DFT-PBEsol gives the Si vacancy on Si-terminated B20 RhSi(111) (ideal cut, lowest-energy termination) (remark: the same calculation in r2SCAN missed its lab check on pure metals' adatoms; this ideal face wouldn't be stable in equilibrium) a migration energy of 1.16 eV and an E_f + Em, stoichiometric, 300 °C of 1.63 eV.
DFT (r2SCAN) gives an In atom (bonded to 5 O; 2.93 Å from the defect) at an O vacancy (charge 0; the missing O was bonded to 2 In and 2 Zn; nearest metals Zn at 1.8 Å, In at 1.9 Å, Zn at 2.2 Å, In at 2.5 Å and In at 2.9 Å) in amorphous multicomponent oxide with In, Ga and Zn cations in a mole ratio of 2:1:2 (remark: such values missed their lab check, which had only other elements; a learned potential made the glass; it may ionize in a larger cell) a C_Q (e²qQ/h) of ¹¹⁵In of 93 MHz and a quadrupolar asymmetry parameter ηQ of 0.76.